We ran rev-vdW-DF2 on Li₂SrGeS₂Se₂ [C2, no. 5] and found that its formation energy is -1.27 eV/atom.